Calculations on CoAl₄ (I4/mmm) with DFT-LDA yield a density of states within about 0.2 eV of the Fermi energy of 0.427 states/eV per atom. With GGA-PBEsol, we obtain for C49-titanium disilicide (ε_[001] = +4.5%, uniaxial) a density of states within about 0.2 eV of the Fermi energy of 0.278 states/eV per atom, an elastic strain energy of 22.18 meV/atom and a stress along the uniaxial loading direction (positive for tension) of 11.15 GPa. With DFT-LDA, we obtain for RhNi₂AgAl₄ (P4/mmm) a density of states within about 0.2 eV of the Fermi energy of 0.438 states/eV per atom. With DFT-LDA, we obtain for Sc4S (R-3m) (at 2 GPa) a density of states within about 0.2 eV of the Fermi energy of 1.283 states/eV per atom. Calculations on Nb₃W₂Mo (P2/m) (ε_[001] = +2.25%, uniaxial) with TM yield a density of states within about 0.2 eV of the Fermi energy of 0.672 states/eV per atom. With optB88-vdW, we obtain for Sn₂TiTe₆ (P3̄m1) a density of states within about 0.2 eV of the Fermi energy of 0.505 states/eV per atom. With GGA-PBEsol, we obtain for HfPdZn2 (P4/mmm) a density of states within about 0.2 eV of the Fermi energy of 0.581 states/eV per atom, an average band velocity magnitude at E_F of 5.423 10⁵ m/s, a Drude ħω_p (rms average over x, y and z) of 6.103 eV, an ω_p (basal plane) of 6.924 eV, a bulk resistivity × MFP, directional mean of 8.616 10⁻¹⁶ Ω m² and a resistivity–mean free path product in the basal plane of 6.647 10⁻¹⁶ Ω m². With GGA-PBEsol, we obtain for lanthanum cobaltate (R3̄c) a density of states within about 0.2 eV of the Fermi energy of 0.488 states/eV per atom.